Simulation summary

trigonal La<sub>3</sub>SSb<sub>2</sub> (P-3m1, No. 164), neutral S<sub>Sb</sub>, 24-atom cell / r²SCAN / average nearest-neighbor outward relaxation at the defect site -0.095 Å / maximum host-atom displacement 0.110 Å
tetragonal La<sub>4</sub>Mg<sub>3</sub>Zn (P4/mmm, No. 123), neutral V<sub>Mg</sub> (8-fold site), 32-atom cell / r²SCAN / average nearest-neighbor outward relaxation at the defect site -0.100 Å / maximum host-atom displacement 0.213 Å
tetragonal Cu<sub>4</sub>GaLa<sub>2</sub>Zn<sub>3</sub> (P-4m2, No. 115), neutral V<sub>Zn</sub> (4-fold site), 30-atom cell / r²SCAN / average nearest-neighbor outward relaxation at the defect site -0.028 Å / maximum host-atom displacement 0.167 Å
Mo5RuIrAl (Pmm2), neutral Ir-on-Ru antisite, 32-atom cell / r²SCAN / average nearest-neighbor outward relaxation at the defect site 0.006 Å / maximum host-atom displacement 0.039 Å
orthorhombic CoFe<sub>7</sub> (Pmmm, No. 47), neutral V<sub>Fe</sub> (site 4 of 5), 32-atom cell / r²SCAN / average nearest-neighbor outward relaxation at the defect site -0.101 Å / maximum host-atom displacement 0.134 Å
AgCu4In (F-43m), neutral Cu vacancy, 24-atom cell / r²SCAN / average nearest-neighbor outward relaxation at the defect site -0.054 Å / maximum host-atom displacement 0.067 Å
tetragonal Cu<sub>9</sub>Pd<sub>2</sub>Pt (P4/mmm, No. 123), neutral V<sub>Cu</sub> (site 2 of 4), 48-atom cell / r²SCAN / average nearest-neighbor outward relaxation at the defect site -0.020 Å / maximum host-atom displacement 0.070 Å
Ba3Pd4Au4 (I-42m), neutral Au vacancy, 33-atom cell / r²SCAN / average nearest-neighbor outward relaxation at the defect site -0.019 Å / maximum host-atom displacement 0.541 Å
monoclinic Al<sub>6</sub>AsN<sub>3</sub>P<sub>2</sub> (Pm, No. 6), neutral N<sub>P</sub> (site 1 of 2), 24-atom cell / r²SCAN / average nearest-neighbor outward relaxation at the defect site -0.200 Å / maximum host-atom displacement 0.347 Å
trigonal C<sub>2</sub>HfTi<sub>3</sub> (P-3m1, No. 164), neutral V<sub>C</sub> (next to 6 Ti), 36-atom cell / r²SCAN / average nearest-neighbor outward relaxation at the defect site 0.062 Å / maximum host-atom displacement 0.063 Å
Nb6WIr (Amm2), neutral W-on-Ir antisite, 32-atom cell / r²SCAN / average nearest-neighbor outward relaxation at the defect site -0.001 Å / maximum host-atom displacement 0.018 Å
Al4PAsSb2 (I-4), neutral Sb vacancy (site 2 of 2), 40-atom cell / r²SCAN / average nearest-neighbor outward relaxation at the defect site -0.287 Å / maximum host-atom displacement 0.324 Å
Bi<sub>2</sub>CaS<sub>4</sub>, neutral V<sub>Bi</sub> in a sheet, 28-atom cell / HSE06 (remark: doubtful: a reported test of magnetic order or of stability may not show what is said of it) / average nearest-neighbor outward relaxation at the defect site 0.414 Å / maximum host-atom displacement 2.061 Å
ScNbB3 (Cmcm), neutral Nb vacancy, 50-atom cell / r²SCAN / average nearest-neighbor outward relaxation at the defect site 0.057 Å / maximum host-atom displacement 0.086 Å
rhombohedral SSeSn<sub>2</sub> (R3m, No. 160), neutral S<sub>Sn</sub> (next to 3 S), 28-atom cell / rVV10 / average nearest-neighbor outward relaxation at the defect site 0.258 Å / maximum host-atom displacement 0.445 Å
tetragonal PdRu<sub>3</sub>Ti<sub>8</sub> (P4/mmm, No. 123), neutral Ti<sub>Ru</sub> (site 2 of 2), 48-atom cell / r²SCAN / average nearest-neighbor outward relaxation at the defect site 0.048 Å / maximum host-atom displacement 0.087 Å